{"formula": "InGaZnO4 in a low-density amorphous state at 4.75 g/cm³", "case": "In atom (bonded to 6 O; 3.78 Å from the defect) at an O vacancy holding one H (charge +1; as H on metal; the missing O was bonded to 3 In; nearest metals In at 2.0 Å, In at 2.2 Å, In at 2.3 Å, Ga at 3.2 Å and Zn at 3.6 Å)", "xc": "DFT (r2SCAN)", "remark": "not checked against measurements; a learned potential made the glass; without the cell's charged background, about 0.2 eV higher per unit of positive charge; with the core hole its sign may differ", "initial-state In 1s core-level binding energy shift relative to the In average in the defect-free film [eV]": -0.18, "In 1s binding energy shift without final-state effects, relative to the same atom in the absence of the defect [eV]": 0.10}